Calculations on an interstitial Fe atom in LiNbO3-type TaLiO3 with HSE (remark: the guest may have taken a host atom's site) yield a distance between Fe and its nearest neighbor O in the +5 charge state of 1.83 angstrom, a distance between Fe and its nearest neighbor O in the +3 charge state of 1.95 angstrom, a distance between Fe and its nearest neighbor O in the +2 charge state of 2.06 angstrom and a distance between Fe and its nearest neighbor O in the +1 charge state of 2.07 angstrom.